Computed values

According to r²SCAN, Sb on Ru's site at the I1 stacking fault on (0001) in Ru (space group P63/mmc) (remark: this method missed its lab check; the reference site may not be converged) has a change in the fault energy per 1% of sites (estimated for a dilute random solution) of -24.7 mJ/m².

According to r2SCAN (VASP), Sb on P's site at the intrinsic stacking fault on (111) in aluminum phosphide AlP (space group F-43m) (charge state 0) (remark: not checked against measurements; no larger than its uncertainty) has a change in the fault energy per 1% of sites (of the P sites, estimated for a dilute random solution) of -0.1 mJ/m².